DFT results

When the point defect Sb_N in wurtzite InN [P6_3mc, #186] (1 in 18) is calculated with SCAN+rVV10, the computed energy gap between occupied and unoccupied states is 0.000 eV.